Simulation summary

We ran r2SCAN+rVV10 on rescaled r2SCAN geometries on the bound vacancy–fluorine pair in Ta (Im-3m, No. 229) (remark: not checked against measurements) and found that its log10 of the vacancy-to-host-atom ratio at which half of the fluorine is trapped at 100 °C is -26.2, its log10 of the vacancy-to-host-atom ratio at which half of the fluorine is trapped at 400 °C is -14.7 and its log10 of the vacancy-to-host-atom ratio at which half of the fluorine is trapped at 800 °C is -9.4.
We ran dielectric-dependent range-separated hybrid r2SCAN on Na adsorbed on free-standing single-layer 2H-WSe2 (remark: depends on the cell's size; such values missed their lab check) and found that its (+/0) donor level above the valence band is 1.85 eV, its (+/0) donor level below the conduction band is 0.73 eV and its absolute (+1/0) transition level (vacuum level = 0) is -3.92 eV.